Simulation summary

Compound & Symmetry & Case & Functional & Remark & Result \\
\hline
intermediate in the addition CrO$_2$Cl$_2$(g) + NH$_3$(g) → Cr(NH$_2$O)(OH)Cl$_2$(g) & - & singlet, whose only reacting bonds are the old H-N and the new N-O & r²SCAN-D4//ωB97X-D3(BJ) & not checked against measurements; spin-contaminated & relative enthalpy ΔH at 298 K (isolated reactants taken as zero) 109.1 kJ mol⁻¹ \\
wurtzite Al$_{0.67}$Sc$_{0.33}$N(0001) capacitor with short-circuited Pt(111) electrodes & - & 8 cation planes thick, ordered alloy with zigzag chains of the rarer cation, fcc Pt strained to fit the film, abrupt single-domain model, polarized from bottom to top, with one added N atom in the bottom electrode, one per 55 Å², neutral cell, planes counted from the interface that the polarization points away from & r²SCAN+rVV10 & not checked against measurements & layer-resolved defect-induced band shift vs. E$_F$ (cation layer 7) 0.01 eV; layer-resolved defect-induced band shift vs. E$_F$ (cation layer 8) 0.01 eV \\
(-111) surface of β-ZrF$_4$ & - & reaction Zr(HCOO)2* + F* + HCOOH(g) → Zr(HCOO)3* + HF(g) at a top Zr atom (originally bonded to 6 F), simulation cell with a 1.80 nm² cross-section parallel to the surface & r²SCAN+rVV10 & not checked against measurements & reaction energy of ligand uptake -0.10 eV \\
theta-Al2O3 & C2/m & Mg on Al's site next to interstitial H, charge +1, spin 1/2, on the Al site with 6 O at a mean 1.93 Å, about C1 symmetry & r²SCAN on HSE06 geometries & HSE06, which gave the structure, may spread the hole too far & combined contribution of all aluminum atoms to the net spin magnetisation -0.02 electrons; combined contribution of all hydrogen atoms to the net spin magnetisation 0.00 electrons; combined contribution of all magnesium atoms to the net spin magnetisation 0.00 electrons; combined contribution of all oxygen atoms to the net spin magnetisation 1.02 electrons \\
ZrSiO$_4$ & I4$_1$/amd & substitutional P on the Si site (P$_\text{Si}$), charge 0, spin 1/2, about Cs symmetry, nucleus: P with 4 O at 1.52 to 1.55 Å, part of the defect, 3.69 Å from the atom with the most spin & HSE & this charge is never the stable one; the isotropic part lacks core polarization & A$_{iso}$(³¹P) 2.01 MHz; b(³¹P) (A∥ = a + 2b) 2.77 MHz \\
clean a-HfO$_2$ & - & etch step *HfBr3 + HBr(g) → *HfBr3-Br + H (on 1 O), where Br is shared with Hf and Hf (HBr splitting its H-Br bond; once the site has reacted with 3 HBr), simulation cell with a 1.19 nm² cross-section parallel to the surface & r²SCAN+rVV10 & a surface atom is also pulled from its site; one patch of a glass that a learned potential made; other bonds change too; the product isn't quite the equation's & zero-point vibrational energy correction to the reaction energy, separated reactants to product 0.13 eV \\
atomic N adsorbed on Sc/Si-terminated ScSi(010) (axes c < a < b) & - & - & optB88-vdW//rev-vdW-DF2 & the same calculation in rev-vdW-DF2 missed its lab check; a site beneath the surface is lower & energy of formation from NH$_3$(g) and H$_2$(g) -0.23 eV \\
reaction Co(acac)3* → Co(acac)2* + acac* on Si-terminated CoSi2(111) precovered with 4.0 Si per nm² & - & 1.49 nm² cell, acac: acetylacetonate & harmonic transition-state theory on RPBE//rev-vdW-DF2 & DFT didn't follow the whole path; the reactant is unbound in this method, so this means little & log₁₀ of the forward rate constant k$_f$ (s⁻¹) at 200 °C 10.6; log₁₀ of the forward rate constant k$_f$ (s⁻¹) at 300 °C 10.9; log₁₀ of the forward rate constant k$_f$ (s⁻¹) at 400 °C 11.1 \\
bare Ir(111) & - & ordered monolayer of the amine C12H27N (R-NH2 → RNH2*, R = dodecyl), 4.49 molecules per nm², 2 per cell & r²SCAN+rVV10 on rev-vdW-DF2 geometries & this kind of calculation missed its lab check; such changes were mostly too negative & ΔWF upon coating -3.49 eV \\
reaction Al(N(CH$_3$)$_2$)3* → Al(N(CH$_3$)$_2$)2* + N(CH$_3$)$_2$* on Al-terminated RuAl(100) precovered with 16.1 O per nm² & - & 1.61 nm² of surface per periodic cell & harmonic transition-state theory on r²SCAN+rVV10//rev-vdW-DF2 & the same calculation in rev-vdW-DF2 missed its lab check on clean surfaces' barriers; the surface itself rearranges; the layer rearranges into a lower form than its reference; counts from the reactant's rearranged layer; the top may be too high, as its layer is in a higher form than the reactant's; may include a further rebuilding of the surface; only an estimate, as no saddle converged; may be too fast, as any rise to the separated fragments isn't counted & log₁₀ of the forward rate constant k$_f$ (s⁻¹) at 200 °C -7.2; log₁₀ of the forward rate constant k$_f$ (s⁻¹) at 300 °C -3.6; log₁₀ of the forward rate constant k$_f$ (s⁻¹) at 400 °C -1.0 \\
SiO$_2$(101) surface in the α-cristobalite phase with a silanol number of 4.9 OH/nm² (single silanols) & - & etch step (*O)2SnF2 + HF(g) + H2O(g) → (*O)SnF3···*OH + H2O(g) (HF adding across the Sn-O back bond, with H2O as the proton's relay; once the site has reacted with 1 HF; Sn in place of the reacting Si atom; the site also has a dative bond to *OH), computational cell spanning 1.63 nm² in the surface plane & RPBE//r²SCAN+rVV10 & not checked against measurements & coadsorption energy E$_{coads}$ of both reactant molecules (negative = bound) -0.79 eV \\
second transition state in the aqueous oxidation of the Si-Ge bond of Si(OH)2-Ge on an edge of a ten-atom cage cut from silicon and capped with H, as on a (100) face, with Si elsewhere (a cluster model of SiGe) by HO2⁻ & - & 3 further explicit waters, etchant at 1 mol/L, multistep oxidation; at this point: Ge-O forms, Si-Ge breaks, O-O breaks and H transfer & B3LYP-D4/C-PCM & - & r(Si–Ge_leaving) 2.856 Å; modulus of the imaginary frequency ω$_i$ 312 1/cm \\
a-InGaO (In:Ga = 3:1) & - & O atom (bonded to 4 In; 3.73 Å from the defect) at an O vacancy (charge +2; the missing O was bonded to 4 In; nearest metals In at 2.5 Å, In at 2.6 Å, In at 2.7 Å, In at 2.8 Å and Ga at 2.9 Å) & LAK on r²SCAN geometries & such values missed their lab check; a learned potential made the glass & ¹⁷O C_Q 2.20 MHz \\
gaseous Mo(PhEt)2 & - & name: bis(ethylbenzene)molybdenum & G0W0@ωB97X-D3(BJ)//ωB97X-D3(BJ) & not checked against measurements & ionisation energy of occupied level 1, counted from the highest, degenerate levels grouped 5.1 eV; ionisation energy of occupied level 2, counted from the highest, degenerate levels grouped 6.1 eV; ionisation energy of occupied level 3, counted from the highest, degenerate levels grouped 9.2 eV; ionisation energy of occupied level 4, counted from the highest, degenerate levels grouped 9.5 eV; ionisation energy of occupied level 5, counted from the highest, degenerate levels grouped 9.7 eV; ionisation energy of occupied level 6, counted from the highest, degenerate levels grouped 10.0 eV \\
single Sb adatom at a close-packed step of Pt(100) & - & - & transition-state theory on r²SCAN+rVV10 & this method missed its lab check on barriers; the program warned about an electronic state & terrace site-to-site jump frequency per path at 25 °C 9.1e-09 s⁻¹; terrace site-to-site jump frequency per path at 100 °C 0.00012 s⁻¹; terrace site-to-site jump frequency per path at 250 °C 5.7 s⁻¹; terrace site-to-site jump frequency per path at 400 °C 2200 s⁻¹ \\
TiO$_2$:W,N (rutile, 1 W_Ti + 2 N_O in 16 f.u.) & - & lowest-energy configuration found, zero stress, Fmm2, ideal rutile axes a ≤ b & PBEsol on r²SCAN+rVV10 geometries & this method missed its lab check & optical relative permittivity parallel to a 7.71; high-frequency dielectric constant along b 7.71; clamped-ion dielectric constant in the c direction 9.04 \\
bare Ru(0001) substrate & - & ordered monolayer of the carboxylic acid C7H5F9O2 (R-COOH → RCOO* + ½ H2, R = 1H,1H,2H,2H-perfluorohexyl), molecular coverage 3.17 nm⁻², 2 per periodic cell & rev-vdW-DF2 & this kind of calculation missed its lab check; such tilts were far too large & mean tilt angle θ of the tails relative to the surface normal 36.5 degrees \\
IrAl & Pm-3m & substitutional Co on the Ir site (Co$_\text{Ir}$) & r²SCAN & not checked against measurements; the ideal crystal is unstable in this method; may not be converged with the cell's size & Co impurity formation energy, referenced to bulk Co and bulk Ir 0.40 eV \\
near-interfacial (V_O + NH) defect in a-SiO$_2$/a-InGaZnO$_4$ heterostructure model 2 & - & 5.7 angstroms inside the SiO$_2$ (amorphous) from interface 2 & HISS & one site in one model; a lower state of another sort isn't counted; not checked against measurements & binding energy of NH relative to the isolated radical (Fermi energy at the a-InGaZnO$_4$ valence-band maximum, positive if favourable) 1.06 eV; binding energy with respect to the gas-phase NH radical (positive when bound) for a Fermi level in the middle of the amorphous InGaZnO$_4$ band gap 4.61 eV \\
the gas-phase protolysis RuF5 + HCl → RuClF4 + HF & - & - & transition-state theory with Eckart tunneling on ωB97M-V//ωB97X-D3(BJ) & this method missed its lab check on rates; in ωB97M-V at 300 °C it's limited by collisions, so only an upper bound; overstated, as the saddle lies below the reactants & high-pressure-limit log₁₀(reaction efficiency per collision) at 100 °C 0.0; high-pressure-limit log₁₀(reaction efficiency per collision) at 200 °C 0.0; high-pressure-limit log₁₀(reaction efficiency per collision) at 300 °C -0.1; high-pressure-limit log₁₀(reaction efficiency per collision) at 400 °C -0.4 \\
hydroxyl-covered hexagonal La$_2$O$_3$(0001) bearing 10.0 OH groups per square nanometer & - & surface O atom (bonded to H and 2 La, and to Ta of the adsorbate; donating an H bond to O; level with the adsorbate-free surface's top heavy atom) beside the adsorbed product of the step O-H* + Ta(NtBu)(NEt2)3 → O-Ta(NtBu)(NEt2)2* + HNEt2, surface coverage 0.83 nm⁻² & r²SCAN ΔSCF on r²SCAN+rVV10 geometries & its lab check passed, but had no case like this; one of several forms of this termination; the surface is metastable, as it has a lower form; the substrate's O line converged slowly; the product may have lower forms; a little less sure, as it converged slowly & O 1s binding energy shift relative to the substrate peak 2.45 eV; ΔBE_final(O 1s) vs. substrate peak 1.11 eV \\
gas-phase ligand exchange Pt(MeCp)(CH3)3 + SiH(CH3)3 → PtH(MeCp)(CH3)2 + Si(CH3)4 & - & - & r²SCAN-D4//ωB97X-D3(BJ) & not checked against measurements; part of the path wasn't followed, so the barrier may be higher; a far lower saddle may exist & H(TS) − H(separated reactants) at 298 K on the singlet (S = 0) surface 159.8 kJ mol⁻¹ \\
(001)-oriented polar orthorhombic ZrO$_2$ (space group Pca2_1) between short-circuited zirconium-terminated ZrB$_2$(0001) electrodes & - & 8 cation monolayers, single-domain state, abrupt contacts to AlB$_2$-type ZrB$_2$ strained onto the film, P defined relative to centrosymmetric cubic fluorite & LDA on r²SCAN+rVV10 geometries & the same calculation in HSE06 missed its lab check; the film became distorted at an interface & Schottky barrier for electrons Φ$_{Bn}$ (P away from the contact) 0.72 eV; n-type Schottky barrier with polarisation pointing towards the interface 0.30 eV; hole Schottky barrier height with polarization pointing away from the interface 3.06 eV; hole injection barrier at the electrode to which the polarization points 3.47 eV \\
second transition state in the aqueous oxidation of the In-As bond of In(OH)2(H2O)-AsH2 (a cluster model of InAs) by H2O2 with H3O⁺ & - & 3 further explicit waters, etchant at 1 mol/L, its parts already together, multistep oxidation; at this point: In-O forms & ωB97M-V/SMD//B3LYP-D4 & - & Wiberg index of the scissile In–As bond to the leaving group 0.60; IAO net charge q(In) of the central atom 1.44 e; IAO-derived partial atomic charge on the As being displaced 0.80 e; Wiberg index of the developing In···O bond 0.10 \\